Computed values

Task: estimate the r2SCAN+rVV10 result for the band of the bend of OH bonded to Si (mixed with the Si-O stretch of OH bonded to Si; motion of the slab's own bonds; the lower in wavenumber of 2 such; one mode per cell) at the reacting site before the step O-SiMe3* + [AlMe2(OiPr)]2 → O-Al2Me3(OiPr)2* + SiMe4 (earlier: SiMe3(NMe2) binds at O-H and loses NMe2 as HNMe2) on α-cristobalite SiO2(101) with 4.9 single silanols per nm² (1.6 nm² cell) (remark: not checked against measurements).
Answer: surface-normal component of the infrared intensity per cell 0.0 km/mol